compound  space group  system  functional  vacuum work function [eV]  measured
cubic SnNb₃(211) surface  -  -  r2SCAN  3.97  -
LaNi2Ga3  P6/mmm  (11-21) surface, no spin  r2SCAN  3.75  -
LaAu  Pnma  (001) surface  r2SCAN  2.84  -
PtGe₂(110) surface  Pnnm  -  PBEsol  4.39  -
ZrCuSi  Pnma  (013) surface  r2SCAN  4.05  -
Ti₉MgSc₈B₃₆(011̄2) surface  R3̄m  -  r2SCAN  3.97  -
TaNb  Pm-3m  (110) surface  r2SCAN  4.69  -
Pd₇MnCa₂P₃(100) surface  I4̄m2  -  r2SCAN  4.08  -
Ga₂Ni₂Ge(011̄2) surface  P3̄m1  non-spin-polarized  r2SCAN  4.77  -
Ta₄HfAs₄(110) surface  I4/m  -  r2SCAN  4.17  -
Ga-I(110) surface  -  -  r2SCAN+rVV10  4.49  Ga (Cmce): work function = 4.32 eV (polycrystal, photoelectric effect)
In₂Pd₂Y(101̄) surface  P2₁/m  -  r2SCAN  4.32  -